Fe2In2CSe (space group P4mm) by revTPSS => density of states within about 0.2 eV of the Fermi level 0.490 states/eV per atom
CuLiBr2 (space group P-4m2) by PBE+D3(BJ) => static dielectric constant 5.9
Ni3Pt3Fe2 (space group P4mm) by EAM (force field) => bulk modulus 187 GPa
PtTi2S4Se2 (space group P-3m1) by LDA => volume 18.3 Å³ per atom
L10 PtNi by AM05 => net magnetic moment 0.54 μB per atom [measured: PtNi (disordered, Fm-3m): saturation moment per atom = 0.25 μB (disordered, vibrating sample magnetometer)]
ZrBa2GeO6 (space group Amm2), with the lattice vectors of Pb2ZrGeO6 by optB86b-vdW => calculated smallest direct gap 3.102 eV
Cd5SeTe4 (space group I-4), ε_[110] = +4.5%, uniaxial by bond-order (force field) => volume 33.2 Å³ per atom
PbBr2 (space group Pnma) by HSE06@PBE => calculated band gap 3.28 eV
Ti2SrBaO6 (space group P4/mmm), (100) plane strained biaxially by +2.4% by revPBE => volume 13.2 Å³ per atom
HgPb2SeTe2 (space group P-3m1) by PET-OMat-S (machine-learned potential) (remark: without LO-TO splitting) => highest zone-center phonon frequency 121 cm⁻¹
Ta2Si2CGe3 (space group Cmm2) by PET-MAD-S 1.6 (machine-learned potential) => bulk modulus 93 GPa
HfAu (space group Pm-3m) by PBE => volume 19.6 Å³ per atom
LaLiCs2Cl6 (space group P4/mmm), ordered, space group P4/mmm, 67% unlike pairs by PBE => volume 32.6 Å³ per atom
NaBiS2 (space group R-3m), -1.6% biaxial strain in the (0001) plane by PBE (remark: doubtful) => hole mass (harmonic mean over directions) 1.221 m_e
NiCoFe (space group P3m1), ε_[0001] = +2%, uniaxial by MACE-MPA-0 (machine-learned potential) => volume 11.4 Å³ per atom
AlInO3 (space group Imma) by PBE0@PBE => calculated band gap 4.10 eV